First-principles data

PBEsol+DMFT gives Co6SbSi (No. 123) (under uniaxial strain of -0.75% in the [001] direction) a largest local d moment surviving at long times in the paramagnet of 0.576 μ_B, a max. d-shell μ_inst of 1.515 μ_B and a quasiparticle mass enhancement factor m*/mb of 1.746.